According to r2SCAN, Ac5HgCI (I4mm) has a crystallographic density D<sub>x</sub> of 8.51 g/cm^3, an energy relative to competing phases of 163 meV atom⁻¹, an E<sub>coh</sub> per atom of 3.76 eV/atom and a total DOS at the Fermi energy of 0.73 per eV per atom.